formula; symmetry; case; theory; remark; result
alpha-alumina; R-3c; Al-site Nb, charge -1, spin 3/2, about C3 symmetry, nucleus: O with 3 Al at 1.81 to 1.98 Å and 1 Nb at 2.16 Å, 2.16 Å from the atom with the most spin, mean of 3 alike; DD-PBE0 on HSE06 geometries; -; "¹⁷O isotropic hyperfine coupling constant -1.07 MHz; anisotropic ¹⁷O hyperfine coupling constant b (A∥ = a + 2b) 1.30 MHz; electric quadrupole interaction constant eQV_zz/h of O-17 2.57 MHz; net unpaired spin inside the atomic Voronoi polyhedron 0.080 electrons"
aqueous-phase silicon–nitrogen bond scission by H3PO4 with H3O⁺ participation in silicon oxynitride modeled as the Si(OSiH3)2(NH2)-NHSiH3 cluster; -; associative mechanism, 3 additional explicit waters, preformed etchant complex at 1 mol/L; r2SCAN-D4/SMD//B3LYP-D4; "this method missed its lab check; probably overstates the barrier, as another protonated group would leave first; ωB97M-V's Si-N barriers are far below those from measured etch rates"; "Gibbs free energy of activation ΔG‡ at 25 °C for the greatest climb from the reactants or any previously reached minimum 21.4 kJ/mol; log10 of the pseudo-first-order Eyring rate constant per bond in s⁻¹ at 25 °C and 1 mol/L preassociated etchant 9.0"
clean Cu(111); -; "C atom (bonded to 3 H and C; one of 6 alike) of intact adsorbed Mo(NtBu)2(NMe2)2, at a coverage of 0.67/nm²"; r2SCAN+rVV10; -; "d(C–H) 1.09 Å; d(C–C) 1.53 Å; height above the topmost non-hydrogen atom of the adsorbate-free surface 4.9 Å"
gas-phase ion-pair formation e⁻ + PdCp2 → PdCp⁺ + Cp⁻ + e⁻; -; -; ωB97M-V//ωB97X-D3(BJ); "not checked against measurements; a ground state's spin is unsure"; thermochemical threshold E_th(0 K) 7.51 eV
amorphous In-Ga-Zn oxide (In:Ga:Zn = 3:2:1); -; "O atom (bonded to 2 Ga and 2 Zn; 3.96 Å from the defect) at interstitial H (charge +1; as a hydroxyl; nearest metals In at 2.5 Å, Zn at 2.5 Å, Zn at 2.8 Å, In at 2.9 Å and In at 3.0 Å)"; r²SCAN; "such values missed their lab check; a learned potential made the glass"; "¹⁷O C_Q 3.14 MHz; EFG tensor asymmetry 0.48"
Cr_i in a-SiN:H ([H] = 20 at.%); -; total charge 0, sample mean over the set of cells; r²SCAN; "the glass is a bond-switching model; the guest binds to a flaw of the glass in some cells"; "Bader charge of Cr at the start of migration 1.26 e; M_tot (initial state of migration) 4 Bohr magnetons; nearest-neighbor distance of Cr in the initial state of migration 1.76 Å; elastic strain energy of the glass network at the start of migration 5.09 eV"
aminated (001) surface of monoclinic HfO2 with 3.8 bridging NH2 and 3.8 bridging OH groups per nm²; -; "surface Hf atom (bonded to 5 O, and to O of the adsorbate; 1.4 Å below the adsorbate-free surface's top heavy atom) beside reacted W(CO)6 (turned into C6H2NO6W (with NH2 from the slab, on Hf)), at a coverage of 0.95/nm²"; HSE06 ΔSCF on r2SCAN+rVV10 geometries; "its lab check passed, but had no case like this; the surface is metastable, as it has a lower form; its calibration, in a metal, may not carry over; other products may be lower; less sure for a transition metal in a compound"; Hf 4f7/2 binding energy (referenced to the vacuum level of the adsorbate-free surface, calibrated to one measured line) 20.73 eV
hydroxylated α-cristobalite SiO2(101) (single silanols, 4.9 OH/nm²); -; band of the antisymmetric Si-O stretch of O bonded to two Si (one mode per cell) at the reacting site after the step O-H* + SiMe3(OMe) → O-SiMe2(OMe)* + CH4, 1.6 nm² surface cell; PBEsol; "not checked against measurements; the product may have lower forms"; out-of-plane IR intensity per cell 320 km/mol
an O vacancy with added F near the interface of amorphous HfO2 on amorphous SiO2; -; 1.2 Å into the amorphous HfO2 from interface 1; r²SCAN; "one site in one model; a nearby site is lower; a lower state of another sort isn't counted; a lower structure may be missing; includes a wider rearrangement of the stack; not checked against measurements"; F dissociation energy to interstitial F 4.7 Å into a-HfO2, E_F at the VBM of a-HfO2 2.05 eV
amorphous Ga2O3; -; O atom (neighbours Ga at 1.82 Å (which has 4 O), Ga at 1.87 Å (4 O), Ga at 2.11 Å (6 O)), defect-free, quenched sample 5, 1 eV broadening, energy scale calibrated to ZnO's measured peak; r2SCAN with half a core hole; "not checked against measurements; a learned potential made the glass"; "O K-edge absorption cross section at the 1st of 4 peaks 1.27 Mb; maximum cross-section σ_max of O K-edge absorption peak 2 of 4 0.93 Mb; σ_peak (O K-edge XAS, peak 3 of 4) 0.97 Mb; peak absorption cross section σ_peak at the oxygen K edge (4th peak out of 4) 0.44 Mb"
Zn 4-atom cluster supported on TiN(111) with a complete NH layer occupying the next layer of N sites; -; most stable cluster geometry obtained, surface reaction not included; PBEsol; "the same calculation in r2SCAN+rVV10 missed its lab check; an idealized termination"; "E_b/n relative to isolated adatoms (positive = attractive) 0.42 eV; E_form per atom (vs. bulk metal) 1.03 eV; per-atom atomisation energy of the adsorbed cluster into gas-phase atoms, leaving the clean slab 0.55 eV"
GaN(0001) with an Cl to top-Ga ratio of 3:4; -; one impact of a neutral 35 eV Ar atom, perpendicular incidence, impact site 0.1 Å from the centre of the largest hollow among the top atoms, path missing Ga (0.1 Å below the top) by 0.89 Å and N (0.7 Å below the top) by 0.96 Å, slab temperature 0 K; r2SCAN molecular dynamics; one trajectory, not a mean; highest single-atom chlorine recoil energy in the target 1.34 eV
tetragonal HfO2:Mg,Mo (P42/nmc, 6.25% Mg and 6.25% Mo relative to all cations); -; no applied stress, one SQS realization with cell contents Hf28Mg2Mo2O64; r2SCAN+rVV10; the tetragonal cell is distorted, and is tetragonal only on average; "mass per unit volume 9.843 g/cm3; effective phonon frequency of the polar modes 246 cm⁻¹"
In-Ga-Zn oxide (amorphous, 2:1:3 metal atomic ratio); -; "O atom (bonded to 3 In and 1 Zn; 2.62 Å from the defect) at interstitial H (charge -1; as a hydroxyl; nearest metals Zn at 2.5 Å, In at 2.5 Å, Zn at 2.5 Å, Zn at 2.6 Å and In at 2.7 Å)"; r²SCAN; "not checked against measurements; a learned potential made the glass; it may ionize in a larger cell; metals trap two of the electrons, and in HSE06 such forms are almost never as stable as charge +1; without the cell's charged background, about 0.2 eV higher per unit of positive charge; with the core hole its sign may differ"; "O 1s binding energy shift without final-state effects, relative to the O average in the defect-free film 0.03 eV; change in the atom's initial-state O 1s binding energy on introducing the defect -0.05 eV"
IrF6 adsorbate on the IrAl(110) slab with mixed Al–Ir termination and a pre-existing adlayer of 3.9 C2H5 units per nm²; -; supercell area of 1.02 nm²; rev-vdW-DF2; -; "shortest bond between an Ir atom of the adsorbate and an Ir atom of the surface 2.82 Å; shortest F–Al bond length between adsorbate and surface 1.78 Å; longest iridium-fluorine bond length in the adsorbate 2.27 Å"
CH2CHCHCH2 adsorbed on the Rh(100) surface; -; -; RPBE//rev-vdW-DF2; the same calculation in rev-vdW-DF2 missed its lab check; "energy of adsorption (negative = exothermic) -1.38 eV; formation energy (reference species: CH4(g), H2(g)) 3.68 eV"
interstitial H near the interface of Si4O5N2 on Si(001); -; 1.3 Å into the Si from interface 1, bonded to 1 N at charge +1, bonded to 1 Si at charge -1; HSE06; "one site in one model; one charge is only metastable; its rebonding leaves an atom further out short of a bond; its depth differs with its charge; this method missed its lab check"; "(+1/0) charge transition level above the Si VBM 1.51 eV; CTL (+1/0) depth below the Si CBM -0.39 eV; +1/0 trap level above the valence band edge of amorphous Si4O5N2 4.01 eV; energy from the +1/0 transition level up to the amorphous Si4O5N2 CBM 1.99 eV"
Ir(CH2CHCH2)3* → Ir(CH2CHCH2)2(CH2CCH2)* + H* on Ir(111) already carrying 5.0 × 10¹⁴ CH3C/cm²; -; supercell area of 1.61 nm²; RPBE//rev-vdW-DF2; this method puts whole depositions too far uphill; reaction energy E_rxn, non-interacting separate adsorbates -0.12 eV
Bi3SbTe6; R-3m; S on Te's site, an ordered alloy, on the 6c site with 3 Bi neighbours at a mean 3.07 Å, in the growth that favours it most, with chemical potentials relative to the elements of -0.35 eV for S and 0 eV for Te; r2SCAN+rVV10 with HSE06 band edges; not checked against measurements; "formation energy E_f of the defect with charge 0 for a Fermi level at the top of the valence band 0.34 eV; E_form (E_F at midgap) 0.34 eV"
reaction MoBr4(g) + 3/2 Si2H6(g) → MoSi2(s) + SiBr4(g) + 9/2 H2(g); -; -; ωB97M(2) with measured sublimation enthalpies and rev-vdW-DF2's formation energy of the solid; the same calculation in ωB97M-V missed its lab check; reaction enthalpy ΔH at T = 298 K -4.94 eV
reaction Sc(cyclo[CCHCHCHCH])Cp2* → ScCp2* + cyclo[CCHCHCHCH]* on Sc/Si-terminated ScSi(010) (axes c < a < b); -; -; harmonic transition-state theory on RPBE//rev-vdW-DF2; "an adsorbate's ring lies on the surface, and has nearly left its metal; the saddle has no imaginary mode on a rigid slab; the barrier may be too low, as DFT didn't follow the whole path"; "lg(k_fwd/s⁻¹) at 200 °C 5.8; lg(k_fwd/s⁻¹) at 300 °C 7.1; lg(k_fwd/s⁻¹) at 400 °C 8.0"
amorphous ternary oxide containing gallium and zinc in a mole ratio of 1 to 5; -; "O atom (bonded to 4 Zn; 3.04 Å from the defect) at an O vacancy holding one H (charge -1; as H on metal; the missing O was bonded to 4 Zn; nearest metals Zn at 1.6 Å, Zn at 1.7 Å, Zn at 1.7 Å, Zn at 2.2 Å and Zn at 3.5 Å)"; r²SCAN; "such values missed their lab check; a learned potential made the glass; metals trap two of the electrons, and in HSE06 such forms are almost never as stable as charge +1"; "¹⁷O C_Q -1.91 MHz; EFG tensor asymmetry 0.50"
otherwise H-covered Ge(110); -; band of the Ge-H stretch of GeH bonded to three Ge (one mode per cell) beside the reacting site before the step SiH4(g) → SiH3* + H* (at two bonded surface atoms (bare Ge and bare Ge)), 1.4 nm² cell; r2SCAN+rVV10; -; "average length of the stretching bonds 1.550 Å; Cartesian force constant of the bonded pair projected onto the bond axis 14.3 eV/Å²"
zircon-type ZrSiO4; -; Si-site Mo, growth conditions chosen to minimise the dopant's formation energy, chemical potentials of -2.09 eV (Mo) and -5.06 eV (Si) referenced to the elements; r2SCAN with HSE06 band edges; not checked against measurements; "formation energy E_f of the defect with charge +2 for a Fermi level at the top of the valence band -4.16 eV; formation energy E_f of the defect with charge +1 for a Fermi level at the top of the valence band -1.11 eV; formation energy E_f of the defect with charge 0 for a Fermi level at the top of the valence band 2.70 eV; formation energy E_f of the defect with charge -1 for a Fermi level at the top of the valence band 7.88 eV; formation energy E_f of the defect with charge -2 for a Fermi level at the top of the valence band 14.02 eV; formation energy E_f of the defect with charge -3 for a Fermi level at the top of the valence band 19.79 eV"
GaSb (F-43m) at a substitutional Si doping level of 5.5×10²⁰ cm⁻³ (Sb-site dopant fraction x = 3.12%); -; periodic doping, neutral charge state, lattice vectors held at pristine r2SCAN+rVV10 values, SOC off; r²SCAN; not checked against measurements; "height of the L valley above the bottom of the conduction band in the pure host 0.194 eV; dopant-induced change in the L-valley offset from the conduction band edge -0.010 eV; energy of the Δ valley (0.81 of the way from Γ to X) above the conduction band minimum in the undoped host 0.557 eV; change in E_valley − E_c on doping for the conduction valley at k = 0.81 ΓX -0.013 eV"
h-BN; P63/mmc; Si on B's site next to a vacancy of B, at the measured lattice, charge -3, spin 1/2, about C1 symmetry, nucleus: Si with 3 N at 1.69 to 1.80 Å, part of the defect and with the most spin; PBEsol on HSE06 geometries; the isotropic part lacks core polarization; "isotropic hyperfine interaction with the ²⁹Si nucleus -642 MHz; axial component b of the ²⁹Si hyperfine tensor (A∥ = a + 2b) -53.4 MHz"
V_O–N complex near the interface of SiO2 with Si(001), model 3; -; 1.8 Å into the a-SiO2 from interface 1; HSE06; "one site in one model; includes a wider rearrangement of the stack; its depth differs with its charge; not checked against measurements"; "binding energy relative to an isolated N atom with the Fermi level at the Si valence band maximum (positive = bound) 7.02 eV; N binding energy with respect to the isolated atom, Fermi energy at the conduction-band edge of Si (positive if binding is favourable) 6.58 eV"
atomic iodine on the nickel/silicon-terminated NiSi(111) surface precovered with chlorine at 6.9 atoms/nm²; -; supercell area of 1.16 nm²; rev-vdW-DF2; this method missed its lab check on clean surfaces; "energy of adsorption (negative = exothermic) -2.16 eV; E_ads − E_ads(clean surface), positive if weaker 0.64 eV"
an In vacancy near the interface of Al2O3 on cation-terminated In0.5Ga0.5As(001); -; 6.4 Å into the In0.5Ga0.5As from interface 2, the lower cation-terminated (001) face of In0.5Ga0.5As against Al2O3, at a site bonded to 4 As; HSE06; "one site in one model; the defect moves or rebonds away from this site; this method missed its lab check"; "(+3/+1) charge transition level above the VBM of In0.5Ga0.5As 0.18 eV; E_C − E_t (+3/+1, In0.5Ga0.5As) 0.34 eV; +3/+1 trap level above the valence band edge of amorphous Al2O3 2.07 eV; energy from the +3/+1 transition level up to the amorphous Al2O3 CBM 3.37 eV; (+1/-2) charge transition level above the VBM of In0.5Ga0.5As 0.46 eV; E_C − E_t (+1/-2, In0.5Ga0.5As) 0.06 eV"
TS1 (Sc(OH)2(H2O)-OSc(OH)2(H2O) + H3PO4, Sc–O cleavage, Sc2O3 cluster model, aq.); -; "3 further explicit waters, etchant at 1 mol/L, a path on which the metal first binds the new group; at this point: Sc-O forms"; B3LYP-D4/C-PCM; -; imag. freq. (abs. value) 87 cm⁻¹
molybdenum; Im-3m; ordered alloy with aluminum at a site fraction x = 1/16 on the molybdenum sublattice, neutral Mo15Al supercell, space group Pm-3m, uniaxial tension along [100], transverse stresses relaxed; r²SCAN; -; "ΔV/V_0 at 13.6% tensile strain 5.0 %; ΔV/V_0 at 15% tensile strain 5.2 %; ΔV/V_0 at 17.5% tensile strain 5.1 %"
SiH on Si-terminated Mo3Si(110) with 17.7 F atoms per nm² preadsorbed; -; supercell area of 1.35 nm²; rev-vdW-DF2; "this method missed its lab check on clean surfaces; the surface itself rearranges; the layer rearranges into a higher form than its reference, and a lower one may exist; an adsorbed state may be short-lived"; "formation energy (reference species: SiH4(g), H2(g)) 1.76 eV; E_ads − E_ads(clean surface), positive if weaker 2.44 eV"